Calculated properties

We ran HISS on the (100) face of Fr2HgF2Cl2 [I4/mmm, tetragonal] (d_slab = 9.9 Å) and found that its ionization energy is 7.0 eV.
When a 2D sheet of HfTeSe4 [C2/m, monoclinic] (3-layer-thick film) is calculated with r2SCAN+D3(BJ), the hole mass (harmonic mean over directions) is 0.196 m_e.